Calculated properties

## Sc10Ge3Te3 in P-62m, #189, neutral Ge antisite on the Te site (GeTe), 32-atom cell
DFT-r2SCAN results
average outward breathing displacement of the defect's nearest neighbours: -0.066 angstrom
maximum change in position of a host atom: 0.100 angstrom

## Mg2Cu3Ge in R-3m, #166, neutral vacant Ge site (VGe), 24-atom cell
DFT-r2SCAN results
average outward breathing displacement of the defect's nearest neighbours: -0.039 angstrom
maximum change in position of a host atom: 0.059 angstrom

## TaMnGa2 in P4/mmm, #123, neutral Ga antisite on the Mn site (GaMn), 32-atom cell
DFT-r2SCAN results
average outward breathing displacement of the defect's nearest neighbours: 0.028 angstrom
maximum change in position of a host atom: 0.088 angstrom

## In2AlP3 in Pm, #6, neutral P antisite on the Al site (PAl) (site 2 of 2), 24-atom cell
DFT-r2SCAN results
average outward breathing displacement of the defect's nearest neighbours: 0.013 angstrom
maximum change in position of a host atom: 0.112 angstrom

## In3As2Sb in P63mc, #186, neutral As antisite on the Sb site (AsSb), 36-atom cell
DFT-r2SCAN results
average outward breathing displacement of the defect's nearest neighbours: -0.140 angstrom
maximum change in position of a host atom: 0.142 angstrom

## Sc6As5Te in C2/m, #12, neutral Te antisite on the As site (TeAs) (site 1 of 3), 36-atom cell
DFT-r2SCAN results
average outward breathing displacement of the defect's nearest neighbours: 0.139 angstrom
maximum change in position of a host atom: 0.146 angstrom

## Y6GeP2Se3 in P-1, #2, neutral vacant P site (VP), 36-atom cell
DFT-r2SCAN results
average outward breathing displacement of the defect's nearest neighbours: 0.083 angstrom
maximum change in position of a host atom: 0.102 angstrom

## Hf2RuAl3 in R-3m, neutral Hf vacancy, 24-atom cell
DFT-r2SCAN results
average outward breathing displacement of the defect's nearest neighbours: 0.028 angstrom
maximum change in position of a host atom: 0.161 angstrom

## Ta3Nb2Fe in Cmmm, #65, neutral vacant Ta site (VTa) (next to 4 Fe, 4 Nb and 6 Ta), 24-atom cell
DFT-r2SCAN results
average outward breathing displacement of the defect's nearest neighbours: -0.019 angstrom
maximum change in position of a host atom: 0.095 angstrom

## Sr4TaTi3O12 in Im-3m, neutral Sr vacancy, 40-atom cell
DFT-r2SCAN results
average outward breathing displacement of the defect's nearest neighbours: 0.083 angstrom
maximum change in position of a host atom: 0.091 angstrom

## Mg3Zn5S7Se in P3m1, #156, neutral Mg antisite on the Zn site (MgZn) (site 1 of 5), 48-atom cell
DFT-r2SCAN results
average outward breathing displacement of the defect's nearest neighbours: 0.076 angstrom
maximum change in position of a host atom: 0.077 angstrom

## LiH3N3C3O3Cl in R3m, #160, neutral vacant H site (VH), 28-atom cell
DFT-HSE06 results
average outward breathing displacement of the defect's nearest neighbours: -0.401 angstrom
maximum change in position of a host atom: 0.406 angstrom

## InGa5P2As4 in Cm, #8, neutral In antisite on the As site (InAs) (site 1 of 4), 36-atom cell
DFT-r2SCAN results
average outward breathing displacement of the defect's nearest neighbours: 0.121 angstrom
maximum change in position of a host atom: 0.163 angstrom

## Ta3ReSe8 in Imm2, neutral Re-on-Ta antisite (site 2 of 2), 24-atom cell
r2SCAN+rVV10 results
average outward breathing displacement of the defect's nearest neighbours: -0.047 angstrom
maximum change in position of a host atom: 0.083 angstrom

## Pt5TlAs in P4/mmm, neutral Pt vacancy (12-fold site), 28-atom cell
DFT-r2SCAN results
average outward breathing displacement of the defect's nearest neighbours: -0.038 angstrom
maximum change in position of a host atom: 0.157 angstrom

## Cs2Li2ZrSe4 in C222, neutral Li vacancy (site 2 of 2), 36-atom cell
DFT-r2SCAN results
average outward breathing displacement of the defect's nearest neighbours: 0.143 angstrom
maximum change in position of a host atom: 0.160 angstrom

## Sc3GaAl4N8 in Cm, #8, neutral vacant N site (VN) (site 2 of 8), 32-atom cell
DFT-r2SCAN results
average outward breathing displacement of the defect's nearest neighbours: -0.025 angstrom
maximum change in position of a host atom: 0.098 angstrom

## Ru5Rh4Pt in Pm, neutral Ru-on-Rh antisite (next to 2 Pt, 4 Rh and 6 Ru), 40-atom cell
DFT-r2SCAN results
average outward breathing displacement of the defect's nearest neighbours: -0.012 angstrom
maximum change in position of a host atom: 0.014 angstrom

## BaRhCu2 in R3m, neutral Rh-on-Cu antisite (site 2 of 2), 32-atom cell
DFT-r2SCAN results
average outward breathing displacement of the defect's nearest neighbours: 0.030 angstrom
maximum change in position of a host atom: 0.073 angstrom

## Ca4Pt3 in R-3m, #166, neutral vacant Ca site (VCa) (5-fold site), 28-atom cell
DFT-r2SCAN results
average outward breathing displacement of the defect's nearest neighbours: 0.129 angstrom
maximum change in position of a host atom: 0.255 angstrom

## CaSb2S4 in P1, #1, neutral vacant S site (VS) (site 5 of 8), 28-atom cell
DFT-PBEsol results
average outward breathing displacement of the defect's nearest neighbours: -0.023 angstrom
maximum change in position of a host atom: 1.254 angstrom

## Hf3Ta2NbC6 in P-1, #2, neutral vacant Ta site (VTa), 24-atom cell
DFT-r2SCAN results
average outward breathing displacement of the defect's nearest neighbours: 0.086 angstrom
maximum change in position of a host atom: 0.098 angstrom

## NiCuZnAl in P4mm, #99, neutral Cu antisite on the Zn site (CuZn), 32-atom cell
DFT-r2SCAN results
average outward breathing displacement of the defect's nearest neighbours: -0.012 angstrom
maximum change in position of a host atom: 0.053 angstrom

## RhCoZnGa in F-43m, #216, neutral vacant Ga site (VGa), 32-atom cell
DFT-r2SCAN results
average outward breathing displacement of the defect's nearest neighbours: -0.002 angstrom
maximum change in position of a host atom: 0.048 angstrom